GGA-PBEsol predicts that Sc segregated at the Σ5 (210)[001] symmetric tilt grain boundary in fcc Rh (0.81 nm² per solute atom) (remark: the same calculation in r2SCAN missed its lab check) has a segregation energy from a substitutional site in bulk Rh (negative if bound) (most stable site) of -0.63 eV.